DFT results

crystal & symmetry & system & theory & remark & result & experiment \\
\hline
Be$_{3}$Mg$_{5}$S$_{6}$Se$_{2}$ & #156 & - & DFT (r2SCAN) & without LO-TO splitting & top optical phonon 625 cm⁻¹ & - \\
MgPt$_{2}$In & #25 & - & DFT (PBEsol) & - & density of states within about 0.2 eV of the Fermi level 0.268 states/eV per atom; mean Fermi velocity 10.32 10⁵ m/s; shear modulus (Hill average) 36.25 GPa; Young's modulus (Hill average) 100.8 GPa; Poisson's ratio (Hill average) 0.390; longitudinal speed of sound in a polycrystal 3.880 km/s & - \\
MgAsO$_{3}$ & #148 & - & DFT (PBEsol) & - & elastic Debye temperature 666.1 K & - \\
ordered AlP$_{0.5}$Sb$_{0.5}$ & #156 & biaxially strained by +3% in the (0001) plane & SCAN0 & - & calculated smallest direct gap 1.604 eV; energy relative to the unstrained cell 21.07 meV/atom; mean in-plane stress, positive in tension 4.453 GPa & - \\
AuCu$_{2}$SbS$_{4}$ & #121 & - & DFT (r2SCAN) & doubtful: the cell may not be fully relaxed; without LO-TO splitting & top optical phonon 321 cm⁻¹ & - \\
La$_{6}$IrO$_{12}$ & #148 & +2.4% uniaxial strain parallel to [0001] & r2SCAN+D3(BJ)-ATM & - & calculated band gap 1.1 eV & - \\
CdGaSbS & #160 & biaxially strained by -0.8% in the (11-20) plane & DFT (r2SCAN) & - & calculated smallest direct gap 0.523 eV & - \\
ZnPb$_{5}$Se$_{6}$ & #12 & - & DFT (PBEsol) & - & volume 27 Å³ per atom & - \\
Mg$_{3}$La & #221 & - & DFT (PBEsol) & without LO-TO splitting & top optical phonon 200 cm⁻¹ & - \\
ScPd2InGa2 & P-3m1 & - & PBEsol+DMFT & - & calculated band gap 0.0 eV & - \\
Mg$_{2}$ZnO$_{3}$ & #47 & - & DFT (PBEsol) & - & energy of formation -2.3 eV per atom & - \\
Pt4Au & I4/m & - & DFT (PBEsol) & - & calculated band gap 0.0 eV & - \\
NbCoNiAl & #216 & +2% uniaxial strain parallel to [111] & DFT (PBEsol) & - & volume 13 Å³ per atom & - \\
Cs$_{2}$SnCl$_{2}$I$_{2}$ & #139 & (100) in-plane biaxial strain of +1.6%, no out-of-plane cell relaxation & DFT-LDA & without LO-TO splitting & top optical phonon 116 cm⁻¹ & - \\
Ti$_{2}$Mo$_{2}$Se$_{5}$Te$_{3}$ & #156 & biaxially strained by +1% in the (0001) plane & r2SCAN+rVV10 & - & lowest optical phonon at the zone centre (negative if imaginary) 13.65 cm⁻¹ & - \\
cubic BaF$_{2}$ & - & (110) in-plane biaxial strain of +1.6%, no out-of-plane cell relaxation & DFT (PBEsol) & - & calculated band gap 6.6 eV & unstrained BaF2 (Fm-3m): band gap = 10.5 eV \\
Mg$_{2}$Hg$_{4}$Se$_{5}$Te & #156 & - & PET-OMat-S (machine-learned potential) & - & bulk modulus 40 GPa & - \\
Ir$_{2}$SbAsSe$_{2}$ & #4 & - & DFT (PBEsol) & - & longitudinal speed of sound in a polycrystal 5.093 km/s; transverse speed of sound in a polycrystal 2.923 km/s; elastic Debye temperature 364.7 K & - \\
NaCd$_{2}$AlSe$_{4}$ & #82 & 2 GPa & hybrid DFT (HSE06) & - & calculated band gap 2.5 eV & - \\
HfTiAg & #129 & - & DFT (r2SCAN) & - & volume 19 Å³ per atom & - \\
LiAgB$_{2}$Se$_{4}$ & #82 & at the lattice parameters of LiAgB$_{2}$S$_{4}$ & DFT (r2SCAN) & without LO-TO splitting & top optical phonon 701 cm⁻¹ & - \\
ordered Hg$_{0.2}$Zn$_{0.8}$Te & #160 & - & DFT (r2SCAN) & without LO-TO splitting & top optical phonon 195 cm⁻¹ & - \\
NaK3TiS4 & P-43m & on the lattice of NaAg3TiS4 & hybrid DFT (HSE06) & - & calculated band gap 2.4 eV & - \\
Hf$_{3}$TaSe$_{6}$Te$_{2}$ & #10 & - & vdW-DF-C09 & - & volume 25 Å³ per atom & - \\